Rh3Te2(100) surface in Cmcm, no. 63, 3.7 Å thick by PBEsol -> density of states within about 0.2 eV of the Fermi energy 0.763 states/eV per atom
TaW in Cmmm, no. 65 by LDA -> density of states within about 0.2 eV of the Fermi energy 0.744 states/eV per atom, Fermi-surface average of v_F 6.417 10⁵ m/s
orthorhombic arsenic, 2D slab, 2-layer-thick film by PBEsol+D3(BJ) -> density of states within about 0.2 eV of the Fermi energy 0.042 states/eV per atom
MoNi4 in I4/m, (001) surface, 3.5 Å film by LDA -> density of states within about 0.2 eV of the Fermi energy 1.339 states/eV per atom